Computed values

AlCl3 on unpassivated MgO(100), 0.71 intact molecules per nm²
functional: HSE06-D3//r2SCAN+rVV10
remark: not checked against measurements; counts from the monomer, though the vapour can be largely dimers
adsorption energy E_ads (negative = exothermic): -3.26 eV

F-precovered Ir(111) (13.6 F per nm²) with adsorbed CH3, lateral cell area: 1.03 nm²
functional: RPBE//rev-vdW-DF2
remark: the same calculation in rev-vdW-DF2 missed its lab check on clean surfaces
E_ads (negative if bound): -1.57 eV
ΔE_ads relative to the clean surface (positive = weaker adsorption): 0.12 eV

acetylacetone (enol) adsorbed on GaN(0001), with NH2 on three in four of the top Ga atoms and NH3 on the rest, 0.95 intact molecules per nm²
functional: HSE06-D3//r2SCAN+rVV10
remark: not checked against measurements; the slab has an unscreened polarization field
adsorption energy E_ads (negative = exothermic): -0.59 eV

H2 adsorbed on hydroxylated rutile SnO2(110), with 4.7 terminal OH and 4.7 bridging OH per nm², 0.78 intact molecules per nm²
functional: r2SCAN+rVV10
remark: not checked against measurements; depends on the slab's thickness
adsorption energy E_ads (negative = exothermic): -0.07 eV

TiCpCl3 adsorbed on Si-terminated C54-TiSi2(111) precovered with 8.8 Cl per nm², lateral cell area: 1.36 nm²
functional: optB88-vdW//rev-vdW-DF2
remark: the same calculation in rev-vdW-DF2 missed its lab check on clean surfaces; the surface itself rearranges; the layer rearranges into a lower form than its reference; the search may have missed a lower arrangement of the layer; may include a further rebuilding of the surface
E_ads (negative if bound): -0.81 eV
ΔE_ads relative to the clean surface (positive = weaker adsorption): -0.10 eV

imidazole adsorbed on Si(100)-(2×1), with one Cl on each dimer atom, 0.85 intact molecules per nm²
functional: ωB97M-V//r2SCAN+rVV10
remark: not checked against measurements; a bond of the surface opens
adsorption energy E_ads (negative = exothermic): -0.68 eV

Cl2 bound to hydroxylated bixbyite-phase Y2O3(111), areal density of bridging OH 3.1/nm², 0.52 intact molecules per nm²
functional: ωB97M-V//r2SCAN+rVV10
remark: not checked against measurements; partly dissociated, with a bond stretched by over 18%
adsorption energy E_ads (negative = exothermic): -0.86 eV

GaEt3 adsorbed on hydroxylated anatase TiO2(001), with 4.7 terminal OH per nm², 0.78 intact molecules per nm²
functional: HSE06-D3//r2SCAN+rVV10
remark: not checked against measurements; the real surface's reconstruction is left out
adsorption energy E_ads (negative = exothermic): -1.15 eV

CH3 adsorbed on Si-terminated ZrSi2(021) (axes c < a < b)
functional: RPBE//rev-vdW-DF2
remark: the same calculation in rev-vdW-DF2 missed its lab check
E_ads (negative if bound): -2.29 eV
E_form using CH4 gas and H2 gas as references: 0.08 eV

ZnMe2 adsorbed on β-Si3N4(0001) with 6.0 NH2 and 6.0 NH per nm², 0.67 intact molecules per nm²
functional: RPBE-D3//r2SCAN+rVV10
remark: not checked against measurements
adsorption energy E_ads (negative = exothermic): -0.60 eV

atomic Cl adsorbed on α-cristobalite SiO2(101) with 4.9 single silanols per nm², surface concentration 0.61E14 cm-2
functional: r2SCAN+rVV10
remark: this method missed its lab check
adsorption energy E_ads (negative = exothermic): -0.48 eV
E_ad referenced to 0.5 Cl2: 0.83 eV

GeH4 adsorbed on bare Cu(111), coverage 1.14 per nm², intact
functional: RPBE
remark: the same calculation in r2SCAN+rVV10 missed its lab check; at best metastable, as a reacted form is lower in r2SCAN+rVV10
adsorption energy E_ads (negative = exothermic): -0.01 eV